Crystal & Space group & Case & Method & Remark & Result & expt. \\
\hline
Cs₃TlK₄S₄ & Pm & - & HSE06 hybrid DFT & - & theoretical electronic band gap 3.1 eV & - \\
Li₃BrI₂ & Imm2 & - & r2SCAN+rVV10 & doubtful & hole conductivity effective mass (directional harmonic mean) 1.182 m0 & - \\
discandium trisulfide & Fddd & - & DFT (PBEsol) & - & formation energy per atom -2.0 eV/atom & formation enthalpy -1171.5 kJ/mol, or -2.4284 eV/atom (298 K) \\
Ti₂ZnAl₃(101̄0) surface & P6₃/mmc & 8.9 Å thick layer & DFT (PBEsol) & - & near-Fermi-level density of states (DOS, window half-width ≈ 0.2 eV) 0.922 states/eV per atom & - \\
CuTi₂Te₄ & I4₁/amd & substitutional Sn impurity at the Ti site (Sn_{Ti}), 1 out of 8 & HSE06 hybrid DFT & doubtful: the cells may be in different spin or electronic states, so their differences needn't come from the stated change & near-Fermi-level density of states (DOS, window half-width ≈ 0.4 eV) 0.236 states/eV per atom; DOS spin polarization near EF 25.27 %; cell spin magnetic moment 4.591 Bohr magnetons; maximum atom-resolved spin moment 0.955 Bohr magnetons & - \\
RbSO₄F & P1̄ & substitutional P impurity at the S site (P_{S}), dopant: P, 16.7% & r2SCAN+D3(BJ)-ATM & - & cell spin magnetic moment 1 Bohr magnetons; maximum atom-resolved spin moment 0.362 Bohr magnetons & - \\
α-PbO & P4/nmm & In substituting for Pb, 1 in 16 & r2SCAN+rVV10 & - & lattice parameter along the a axis 3.989 Å; c 4.954 Å; average distance from the dopant site to its 4 nearest neighbors 2.188 Å; relative change in volume per atom -0.885 % & - \\
Ga₄N₃P & Pmn2₁ & neutral Ga monovacancy (V_{Ga}) (site 3 of 3), 32-atom simulation cell & DFT (PBEsol) & doubtful: the moment doesn't fit the electron count, so bands are partly filled on this k-mesh & cell spin magnetic moment 1.778 Bohr magnetons; maximum atom-resolved spin moment 0.459 Bohr magnetons & - \\
Co₄Ni & I4/m & - & rev-vdW-DF2 & - & near-Fermi-level density of states (DOS, window half-width ≈ 0.4 eV) 1.169 states/eV per atom; DOS spin polarization near EF -62.22 %; maximum atom-resolved spin moment 1.617 Bohr magnetons & - \\
Li8O2Br3Cl & Amm2 & - & DFT-LDA & - & ΔE_mix vs. I4/mmm Li₄OBr₂ and I4/mmm Li₄OCl₂ 3.678 meV/atom & - \\
NbRu₂Ni & P4/mmm & - & r2SCAN meta-GGA & - & lattice parameter along the a axis 3.836 Å; c 3.722 Å & - \\
LaPtGa₃(100) surface & I4mm & 6.5 Å thick layer & HISS & - & near-Fermi-level density of states (DOS, window half-width ≈ 0.2 eV) 0.484 states/eV per atom & - \\
ordered MgSe₀.₅Te₀.₅ & P4/mmm & - & HSE06 hybrid DFT & - & formation energy per atom -1.1 eV/atom & - \\
AgZn2AlSe4 & I-42m & (100) surface, 11.5 Å film & HISS & - & electron affinity 4.4 eV & - \\
ordered MoSe₁.₅Te₀.₅ & R3m & neutral Mo-on-Te antisite (Mo_{Te}), 24 atoms per supercell, pure elements as reference & SOGGA11 & doubtful: it includes the strain energy of another functional's geometry & defect formation energy 3.6 eV & - \\
α-quartz silicon(IV) oxide & - & - & rigid-ion Morse (force field) & - & c44 49.36 GPa; ν (Hill average) 0.105; polycrystalline longitudinal elastic wave velocity vl 5.930 km/s; polycrystalline transverse sound velocity 3.939 km/s; elastic Debye temperature θD 550.1 K & C44 58.2 GPa (quartz, trigonal, single crystal, 298 K), Poisson's ratio 0.08 (quartz, isotropic mean value for mineral), longitudinal speed of sound 5900 m/s, or 5.9 km/s (quartz), transverse speed of sound 3.94 km/s (α-quartz), Debye temperature 570 K (α-quartz, 298 K, from elastic constants) \\